At the phonons alone in r²SCAN, at 300 K level, Sc2Tc3Si (P63/mmc) shows an electron mean free path λ (300 K) of 5.2 nm.
According to AMSET without the carriers' screening of phonons (r²SCAN's bands fitted to HSE06's, with spin-orbit coupling), CaLa2CeN4 (C2/m, monoclinic) (temperature: 600, bands: hse06, carriers: electrons, doping: 19) has an AMSET electron drift mobility at T = 600 K of 20 cm2/V·s, a μe (AMSET, 600 K, second-best axis) of 19 cm2/V·s, a polar optical phonon (POP) fraction of intrinsic electron scattering at 600 K of 97 %, a polar optical phonon scattering rate of electrons in the pure crystal at 600 K of 169.7 per ps, an electron mobility at n = 10¹⁹ cm⁻³ and 600 K (AMSET) of 19 cm2/V·s and an AMSET n-type conductivity at 600 K for n = 10¹⁹ cm⁻³ of 31 S/cm.
According to r2SCAN, K3Ba4Mn12Ga4As16(01-12) surface (P-3m1, trigonal) has a γ_surf of 0.64 J m⁻².
According to anisotropic Eliashberg theory in r²SCAN, ScNb5C6 (P4/mmm, tetragonal) (spin-orbit: if heavy) has an anisotropic Eliashberg Tc with the r2SCAN functional (incl. SOC correction, if any) of 14.8 K.
According to PBEsol, the (105) surface of CaCo2Si2 (I4/mmm) (no spin) has a γ_surf of 1.71 J m⁻².
According to r2SCAN, ScHfPt6 (Fm-3m) has a volume of 15.9 Å³ per atom.
At the r²SCAN+rVV10 level, ordered In0.8Ga0.2N(1 0 -2) surface (P21, monoclinic) shows a γ_surf of 1.69 J m⁻².
At the r2SCAN level, Sn2GeRuS4 (Cc, monoclinic) shows a B0 of 63 GPa.
At the MPB, on r²SCAN with the gap of HSE06 level, corundum-type Mg4Nb2O9 shows a shortest wavelength with anomalous dispersion in a waveguide of 617 nm.
At the PBEsol+U level, Ruddlesden-Popper Ca2MnO4 (I41/acd, tetragonal) shows an ion-clamped dielectric constant of 6.09, a lowest Γ-point optical vibrational wavenumber of 56 cm-1, a highest zone-centre vibrational frequency including the LO shift of 810 cm-1, a lowest polar transverse optical phonon frequency ωTO of 121 cm-1 and a static birefringence of 1.49.
At the PBEsol level, the (311) surface of Y6Al2O (Fm-3m) shows an electron work function of 3.20 eV.
According to r2SCAN, Ba3SrGa3Al3O12Te (R3c, rhombohedral) has a volume of 19.7 Å³ per atom.
According to r2SCAN, V5ReSi2 (P-4m2, tetragonal) has a formation enthalpy of -0.59 eV atom⁻¹.
At the r²SCAN+U level, FeF3(10-11) surface (P6322, hexagonal) shows a γ_surf of 0.80 J m⁻².
At the r²SCAN+U level, GaTiSbO6 (P42nm, tetragonal) shows a magnetic moment per atom of 0.00 Bohr magnetons per atom.
According to derived from AMSET without the carriers' screening of phonons (r²SCAN's bands fitted to HSE06's, with spin-orbit coupling), and from the phonons' Boltzmann equation (r²SCAN), Cu2CdO4 (I41/a, tetragonal) (temperature: 300) has a ZT_max (n-type, T = 900 K, κph scaled from 300 K) of 0.37.